{"compound": "Pb6SeTe5", "space_group": "C2/m", "method": "hybrid DFT (HSE06)", "enthalpy of formation [eV per atom]": -0.5}
{"compound": "Hg3MgSeTe3", "space_group": "R3m", "method": "vdW-DF3-opt1", "enthalpy of formation [eV per atom]": -0.3}
{"compound": "ZnGe4O9", "space_group": "C2", "method": "DFT (r2SCAN)", "enthalpy of formation [eV per atom]": -1.7}
{"compound": "Mg2Ca2AsSe2Cl", "space_group": "Imm2", "method": "hybrid DFT (HSE06)", "enthalpy of formation [eV per atom]": -1.6}
{"compound": "SnCdCu2Te2S2", "space_group": "Fmm2", "method": "DFT (r2SCAN)", "enthalpy of formation [eV per atom]": -0.4}
{"compound": "Al2Ga2PSb2As", "space_group": "C2", "method": "WC", "enthalpy of formation [eV per atom]": -0.3}
{"compound": "SnPb3Se3Te", "space_group": "R3m", "method": "mBEEF", "enthalpy of formation [eV per atom]": -0.4}
{"compound": "K2RbCsO4", "space_group": "C2", "method": "SCAN+rVV10", "enthalpy of formation [eV per atom]": -1.2}
{"compound": "YLu3S8", "space_group": "P1", "method": "DFT (PBEsol)", "enthalpy of formation [eV per atom]": -1.8}
{"compound": "TlCaN", "space_group": "P4/nmm", "method": "MS-B86bl", "enthalpy of formation [eV per atom]": -0.3}
{"compound": "MoTi4", "space_group": "I4/m", "method": "hybrid DFT (HSE06)", "remark": "doubtful: it includes the strain energy of another functional's geometry", "enthalpy of formation [eV per atom]": 0.0}
{"compound": "PdAgAl2", "space_group": "P4/mmm", "method": "DFT (r2SCAN)", "enthalpy of formation [eV per atom]": -0.5}